[r²SCAN+rVV10] Na2Ca2(CO3)3 (Amm2): enthalpy of formation = -2.28 eV atom⁻¹
[r²SCAN+rVV10] PdTi3Se6 (R-3): compression modulus = 65 GPa